First-principles data

Compound & Space group & Case & Theory & Remark & Specific surface energy [J/m²] \\
\hline
AgCuCdSiSe4(110) surface & I-4, #82 & - & r²SCAN & may be polar & 0.47 \\
Mg3CdSe4 & P-43m & (310) surface & r²SCAN+rVV10 & perhaps lowered by a distortion & 0.77 \\
Na6BiTaO8 & P2 & (10-1) surface & r²SCAN & - & 0.65 \\
nickel iridium oxide (NiIr2O6) & P321, #150 & (10-11) face & r²SCAN & - & 1.79 \\
Sr2IrSbO6(011) surface & P2_1/c, #14 & - & r²SCAN & - & 1.10 \\
CoSc2AsI2 & P3m1 & (0001) surface, no spin & r²SCAN+rVV10 & - & 0.13 \\
titanium tantalum sulfide (TiTa3S6) & Pmma, #51 & (100) face & r²SCAN+rVV10 & - & 1.10 \\
K2PbSnI2Cl4 & P21/c & (100) surface & r²SCAN+rVV10 & - & 0.21 \\